DFT results

Task: estimate the ωB97M-V/SMD//B3LYP-D4 result for the aqueous cleavage of the Si-C bond of Si(CH3)(OH)2-CH3 (a cluster model of a low-k organosilicate) by HF (3 further explicit waters, etchant at 1 mol/L, dissociative path) (remark: this method missed its lab check; the change with temperature is unreliable).
Answer: Gibbs free energy barrier at 80 °C (largest rise from the reactants or any preceding minimum) 176.4 kJ/mol and log10 of the per-bond transition state theory rate in s⁻¹ at 80 °C in 1 M etchant -13.2

Q: What does PBEsol ΔSCF on r2SCAN+rVV10 geometries give for a C atom (in C5H7O2; bonded to H and 2 C) of reacted acetylacetone (enol) (split into C5H7O2 (on In) and H (on O)) on hydroxylated bixbyite In$_2$O$_3$(111) surface with 3.4 bridging OH groups per nm² (surface coverage 0.56 nm⁻²) (remark: other products may be lower)?
A: The C 1s core-level binding energy (CLBE, from the surface's pre-adsorption vacuum level, aligned to one measured peak) is 288.72 eV.

Q: What does DFT-r2SCAN give for the recoil ejection of SiCl(OH) from the surface of α-quartz (SiO$_2$) (0001) with 9.7 geminal SiOH/nm², 0.7 OH/nm² replaced by Cl (whole SiCl(OH) group kicked along the outward surface normal, 2 Si–O bonds to the surface, group's Si atom 1.60 Å below the topmost atom, 1.44 nm² cell, 0 K)?
A: The pre-recoil average Bader net charge of the oxygen atoms bonded to it is -1.62 e.

Q: What does r2SCAN+rVV10 give for moly disulfide (MoS$_2$) (P6$_3$/mmc) (2H, (0001)[1$\bar{1}$00] shear, all other stress components relaxed)?
A: The lowest vibrational frequency of a small supercell strained 4.4% in shear (rigid translations removed, imaginary shown as negative) is 0.74 THz.

Task: estimate the DFT-r2SCAN result for F trapped at a vacancy of C in HfC (Fm-3m) (F next to 6 Hf) (remark: rough, from a coarse k-mesh).
Answer: relaxation volume ΔV$_{rel}$ 2.3 Å³

Q: What does r2SCAN on HSE06 geometries give for Al on Ge's site next to Si on Ge's site in rutile GeO2 (P42/mnm) (charge 0, spin 1/2, about Cs symmetry, nucleus: O with 3 Ge at 1.89 to 1.90 Å, 2.7 Å from the atom with the most spin, mean of 2 alike)?
A: The electric quadrupole interaction constant eQV_zz/h of O-17 is 7.32 MHz and the ∫(ρ↑ − ρ↓) dV over the atom's Voronoi cell is 0.025 electrons.

Task: estimate the HISS result for oxygen vacancy in amorphous In–Sn–O (In:Sn = 9:1) (mean over sites, E$_F$ = E$_c$, versus ½O$_2$) (remark: a learned potential made the glass; not checked against measurements; some of its traps are shallow in r2SCAN, and may ionise in a larger cell; at some sites another trap is over 1 eV lower).
Answer: E$_{form}$, charge state 0 4.11 eV

Task: estimate the PBEsol on r2SCAN+rVV10 geometries result for a vacuum-separated Hf$_{0.5}$Zr$_{0.5}$O$_2$ (101) slab containing 5 cation planes and constructed from the tetragonal structure (space group P42/nmc) (indexing basis (a, b, c) = (3.6, 3.6, 5.2) Å, interleaved Hf and Zr planes, 1×2 surface mesh, both faces bare) (remark: not checked against measurements; it may have no barrier to the lower form; only metastable).
Answer: surface energy (mean of both faces) 1.19 J/m², relative energy ΔE referenced to monoclinic P21/c bulk 441.6 meV per cation and size of the vacuum-level shift from one face to the other 0.03 eV

Q: What does DFT-HSE06 give for a Cd$_{\mathrm{Ga}}$-V$_{\mathrm{P}}$ pair in 3C-gallium monophosphide (charge +1, spin 1/2, about Cs symmetry, nucleus: Ga with 4 P at 2.36 to 2.39 Å, 3.68 Å from the atom with the most spin, mean of 2 alike, the lower in isotropic coupling's size of 2 such) (remark: this charge is never the stable one; the isotropic part lacks core polarization)?
A: The smallest-magnitude principal value of the ⁶⁹Ga hyperfine tensor is 14.4 MHz, the gallium-69 hyperfine parameter along the principal axis of second-strongest coupling is 14.7 MHz and the principal value of A(⁶⁹Ga) with the greatest magnitude is 20.3 MHz.

Task: estimate the LAK on r2SCAN geometries result for GaAlAs2 (P-4m2) with Zn on 6.25% of the Al sites (6.8×10²⁰ cm⁻³) (ordered alloy, periodic array of neutral dopants, at the undoped r2SCAN lattice, no spin-orbit coupling) (remark: the same calculation in HSE06 missed its lab check).
Answer: calculated bandgap shift upon doping, measured between the host-like band edges -0.065 eV

Q: What does HSE06 on r2SCAN geometries give for a Zn atom (bonded to 4 O; 3.22 Å from the defect) at an O vacancy with one H 3.9 Å away (charge -1; as H on metal; the missing O was bonded to 3 Ga; the metals nearest to the vacant site are Ga at 1.3 Å, Ga at 1.5 Å, Zn at 1.8 Å, Zn at 3.2 Å and Zn at 3.3 Å) in amorphous Ga-Zn mixed oxide with a molar Ga-to-Zn ratio of 1:1 (remark: such values missed their lab check; a learned potential made the glass; metals trap two of the electrons)?
A: The ⁶⁷Zn quadrupole coupling C_Q (eQV_zz/h) is -13.5 MHz.

Q: What does r2SCAN on HSE06 geometries give for In on C's site in C (Fd-3m) (charge +1, spin 1, about C3v symmetry, nucleus: In with 12 C at 1.88 to 2.59 Å, part of the defect, 1.93 Å from the atom with the most spin) (remark: the isotropic part lacks core polarization)?
A: The A$_{iso}$(¹¹⁵In) is -336 MHz and the ¹¹⁵In anisotropic HF coupling A$_{aniso}$ (A∥ = A$_{iso}$ + 2A_aniso) is -68.6 MHz.